formula	system	theory	remark	result
Si(110) covered with adsorbed H	band of the bend of GeH bonded to three Si (2 modes per cell) at the reacting site before the step H* + H* → H2(g) (at two bonded surface atoms (Si-H and Ge-H)), simulation cell of 1.3 nm²	DFT (PBEsol)	-	intensity-weighted band center in the harmonic approximation 553 cm^-1
hydroxylated α-cristobalite SiO2(101) (single silanols, 4.9 OH/nm²)	band of the skeletal bend at Mo bonded to three N and O (mixed with the skeletal bend at C bonded to three C and N; Mo-N stretch of N bonded to C and Mo; the higher in wavenumber of 2 such; one mode per cell) at the reacting site after the step O-H* + Mo(NtBu)2(NMe2)2 → O-Mo(NtBu)2(NMe2)* + HNMe2, simulation cell of 1.6 nm²	DFT (PBEsol)	such values missed their lab check in r2SCAN+rVV10; the product may have lower forms	ν̃_harm 624 cm^-1